First-principles data

YV6W (space group P21/m)
functional: DFT (r2SCAN)
highest magnetic moment on any atom: 1.39 Bohr magnetons
magnetization: 0.00 T
abs(P(EF)): 0.00 %

CsRb3CaCr3Br6Cl6 (space group P4mm, #99)
functional: r²SCAN+rVV10
remark: the magnetic order is undecided
highest magnetic moment on any atom: 3.58 Bohr magnetons
magnetization: 0.25 T
abs(P(EF)): 100 %
E(lowest non-FM order) − E(FM): 0.0 meV per magnetic atom

ScCo4Be8 (space group I4/mmm, #139)
functional: DFT (r2SCAN)
highest magnetic moment on any atom: 1.34 Bohr magnetons
magnetization: 0.00 T
abs(P(EF)): 0.00 %
E(lowest non-FM order) − E(FM): -53 meV per magnetic atom

Li8Ba4Fe4Al4As11P (space group Cmm2)
functional: DFT (r2SCAN)
highest magnetic moment on any atom: 2.84 Bohr magnetons
magnetization: 0.00 T
abs(P(EF)): 0.00 %
E(lowest non-FM order) − E(FM): -316 meV per magnetic atom

FeCo2Rh2 (space group P4/m)
functional: DFT (r2SCAN)
highest magnetic moment on any atom: 3.29 Bohr magnetons
magnetization: 1.63 T
abs(P(EF)): 51 %
E(lowest non-FM order) − E(FM): 60 meV per magnetic atom

FeSnAs (space group P-3m1)
functional: r²SCAN+rVV10
highest magnetic moment on any atom: 2.80 Bohr magnetons
abs(P(EF)): 18 %

NaSrRuTcO6 (space group R3, #146)
functional: DFT (r2SCAN)
highest magnetic moment on any atom: 1.26 Bohr magnetons
magnetization: 0.00 T
E(lowest non-FM order) − E(FM): -210 meV per magnetic atom

CrTiF8 (space group P41212, #92)
functional: r²SCAN+U+rVV10
remark: the magnetic order is undecided
highest magnetic moment on any atom: 1.55 Bohr magnetons
magnetization: 0.19 T
E(lowest non-FM order) − E(FM): 0.0 meV per magnetic atom

AgNbSiS4 (space group P2/m, #10)
functional: r²SCAN+rVV10
highest magnetic moment on any atom: 0.21 Bohr magnetons
magnetization: 0.00 T
abs(P(EF)): 0.00 %
E(lowest non-FM order) − E(FM): -13 meV per magnetic atom

W3O8 (space group Cmmm, #65)
functional: r²SCAN+U+rVV10
highest magnetic moment on any atom: 0.52 Bohr magnetons
magnetization: 0.06 T
abs(P(EF)): 21 %
E(lowest non-FM order) − E(FM): 180.3 meV per magnetic atom

AlTi4Mo16Se12S20 (space group P-43m)
functional: DFT (r2SCAN)
remark: the magnetic order is undecided
highest magnetic moment on any atom: 0.69 Bohr magnetons
magnetization: 0.03 T

La2FeS4 (space group I-42d)
functional: r²SCAN+rVV10
highest magnetic moment on any atom: 3.43 Bohr magnetons
magnetization: 0.00 T
E(lowest non-FM order) − E(FM): -8 meV per magnetic atom